First-principles data

hexagonal H2 I4 Pr1 Tb1 (P$\bar{6}$m2, no. 187) was studied in r2SCAN+rVV10 shifted to the HSE06 gap, where its long-wavelength limit of the optical refractive index n$_{∞}$ equals 2.30, its high-frequency relative permittivity equals 5.30, its refractive index at 589 nm equals 2.41, its double refraction at long wavelengths equals 0.023, its refractive-index anisotropy at 589 nm equals 0.035 and its V$_{d}$ equals 16.
Within r2SCAN shifted to the HSE06 gap, monoclinic Na2 Np1 O6 V1 (C2/m, no. 12) is found to have a long-wavelength limit of the optical refractive index n$_{∞}$ of 2.28, a high-frequency relative permittivity of 5.21, a refractive index at 589 nm of 2.44, a double refraction at long wavelengths of 0.132, a refractive-index anisotropy at 589 nm of 0.161 and a photon energy hν at the 1 per micron onset of direct absorption of 2.73 eV.
UMoO₆ (P2₁/c) was studied in r2SCAN shifted to the HSE06 gap, where its long-wavelength limit of the optical refractive index n$_{∞}$ equals 1.98, its high-frequency relative permittivity equals 3.94, its refractive index at 589 nm equals 2.04, its double refraction at long wavelengths equals 0.018, its refractive-index anisotropy at 589 nm equals 0.034 and its V$_{d}$ equals 23.
Within r2SCAN shifted to the HSE06 gap, AgTaS3 (Pnma) is found to have a long-wavelength limit of the optical refractive index n$_{∞}$ of 2.92, a high-frequency relative permittivity of 8.54, a refractive index at 589 nm of 3.03, a double refraction at long wavelengths of 0.484, a refractive-index anisotropy at 589 nm of 0.391 and a photon energy hν at the 1 per micron onset of direct absorption of 1.37 eV.
Within r2SCAN+rVV10 shifted to the HSE06 gap, C14H14CdN4S2 (P21/c) is found to have a long-wavelength limit of the optical refractive index n$_{∞}$ of 1.79, a high-frequency relative permittivity of 3.20, a refractive index at 589 nm of 1.83, a double refraction at long wavelengths of 0.338, a refractive-index anisotropy at 589 nm of 0.370 and a V$_{d}$ of 25.
Within r2SCAN shifted to the HSE06 gap+SOC, monoclinic Na2 O6 Os1 Tl2 (C2/m, no. 12) is found to have a long-wavelength limit of the optical refractive index n$_{∞}$ of 4.40, a high-frequency relative permittivity of 19.4, a refractive index at 589 nm of 2.02, a double refraction at long wavelengths of 3.784, a refractive-index anisotropy at 589 nm of 2.062 and a photon energy hν at the 1 per micron onset of direct absorption of 0.37 eV.
monoclinic As1 O5 Pu1 Rb1 (C2/c, no. 15) was studied in r2SCAN shifted to the HSE06 gap, where its long-wavelength limit of the optical refractive index n$_{∞}$ equals 1.85, its high-frequency relative permittivity equals 3.41, its refractive index at 589 nm equals 1.91, its double refraction at long wavelengths equals 0.307, its refractive-index anisotropy at 589 nm equals 0.415 and its photon energy hν at the 1 per micron onset of direct absorption equals 3.15 eV.
Rb2H4TeO6 (C2/c) was studied in r2SCAN+rVV10 shifted to the HSE06 gap, where its long-wavelength limit of the optical refractive index n$_{∞}$ equals 1.59, its high-frequency relative permittivity equals 2.53, its refractive index at 589 nm equals 1.61, its double refraction at long wavelengths equals 0.024, its refractive-index anisotropy at 589 nm equals 0.023 and its V$_{d}$ equals 55.
Within r2SCAN+U shifted to the HSE06 gap, Cs4CeF7 (C2/m) is found to have a long-wavelength limit of the optical refractive index n$_{∞}$ of 1.46, a high-frequency relative permittivity of 2.14, a refractive index at 589 nm of 1.47, a double refraction at long wavelengths of 0.014, a refractive-index anisotropy at 589 nm of 0.015 and a V$_{d}$ of 74.
Within r2SCAN+rVV10 shifted to the HSE06 gap, orthorhombic C$_{3}$H$_{8}$N$_{2}$O$_{6}$Zn (P2$_{1}$2$_{1}$2$_{1}$, no. 19) is found to have a long-wavelength limit of the optical refractive index n$_{∞}$ of 1.53, a high-frequency relative permittivity of 2.35, a refractive index at 589 nm of 1.55, a double refraction at long wavelengths of 0.032, a refractive-index anisotropy at 589 nm of 0.033 and a V$_{d}$ of 61.
C14H7F4NO (P-1) was studied in r2SCAN+rVV10 shifted to the HSE06 gap, where its long-wavelength limit of the optical refractive index n$_{∞}$ equals 1.95, its high-frequency relative permittivity equals 3.79, its refractive index at 589 nm equals 2.10, its double refraction at long wavelengths equals 0.835, its refractive-index anisotropy at 589 nm equals 1.068 and its V$_{d}$ equals 5.3.
hexagonal H1 La1 Po1 (P$\bar{6}$m2, no. 187) was studied in r2SCAN shifted to the HSE06 gap+SOC, where its long-wavelength limit of the optical refractive index n$_{∞}$ equals 3.05, its high-frequency relative permittivity equals 9.33, its refractive index at 589 nm equals 3.74, its double refraction at long wavelengths equals 0.196, its refractive-index anisotropy at 589 nm equals 0.201 and its photon energy hν at the 1 per micron onset of direct absorption equals 2.06 eV.
Within r2SCAN+rVV10 shifted to the HSE06 gap, KTl4Cl5 (Immm) is found to have a long-wavelength limit of the optical refractive index n$_{∞}$ of 1.99, a high-frequency relative permittivity of 3.97, a refractive index at 589 nm of 2.07, a double refraction at long wavelengths of 0.025, a refractive-index anisotropy at 589 nm of 0.032 and a V$_{d}$ of 17.
AgO (I41/a) was studied in r2SCAN shifted to the HSE06 gap, where its long-wavelength limit of the optical refractive index n$_{∞}$ equals 3.70, its high-frequency relative permittivity equals 13.7, its refractive index at 589 nm equals 3.47, its double refraction at long wavelengths equals 1.012, its refractive-index anisotropy at 589 nm equals 0.038 and its photon energy hν at the 1 per micron onset of direct absorption equals 1.13 eV.
Within r2SCAN shifted to the HSE06 gap, post-perovskite MgGeO3 (Cmcm) is found to have a long-wavelength limit of the optical refractive index n$_{∞}$ of 1.86, a high-frequency relative permittivity of 3.46, a refractive index at 589 nm of 1.88, a double refraction at long wavelengths of 0.048, a refractive-index anisotropy at 589 nm of 0.048 and a V$_{d}$ of 54. In the lab, MgGeO3 (phase not stated) shows a refractive index of 1.755 (at 589 nm, middle principal value).
Within r2SCAN+rVV10 shifted to the HSE06 gap, triclinic C$_{9}$H$_{6}$N$_{2}$S (P$\bar{1}$, no. 2) is found to have a long-wavelength limit of the optical refractive index n$_{∞}$ of 1.99, a high-frequency relative permittivity of 3.97, a refractive index at 589 nm of 2.25, a double refraction at long wavelengths of 0.842, a refractive-index anisotropy at 589 nm of 1.342 and a photon energy hν at the 1 per micron onset of direct absorption of 2.62 eV.